First-principles data

Within r²SCAN+rVV10, Ca2I3Cl (C2/m) is found to have a formation energy per atom of -2.06 eV/atom. Within HSE06, a missing lutetium atom (v_Lu) in LuNbO4 (P2/c) is found to have a (+2/+1) charge transition level above the VBM of 0.90 eV, a (+2/+1) charge transition level below the CBM of 4.08 eV, a (+1/0) charge transition level above the VBM of 1.11 eV, a (+1/0) charge transition level below the CBM of 3.86 eV, a (0/−1) charge transition level above the VBM of 1.47 eV and a (0/−1) charge transition level below the CBM of 3.50 eV. The (001) surface of Mg4Rh3Cu (I4/mmm) (ending in RhCu over 2 Mg) was studied in r2SCAN, where its electron work function equals 4.06 eV. Within r²SCAN+rVV10, a (011) slab of CoBi3 (P2_1/c) (top layer Bi, then Bi and Bi) is found to have a Δz of surface Bi (positive away from the slab center) of -0.02 Å.